Computed values

Task: estimate the GGA-PBEsol result for rhombohedral CaHgI2 (R-3m) ((11-20)-plane biaxial strain: +4.5%, cell clamped out of plane).
Answer: elastic strain energy 8.065 meV atom⁻¹ and half-trace of the in-plane stress tensor (compression negative) 0.622 GPa

Q: What does r²SCAN give for monoclinic Cu2ZnSnSe3Te (Cm) (ε_biax = +2.4% in the (001) plane)?
A: The DOS within ~0.2 eV of E_F is 0.051 states/eV per atom, the elastic strain energy is 5.885 meV atom⁻¹ and the half-trace of the in-plane stress tensor (compression negative) is 1.567 GPa.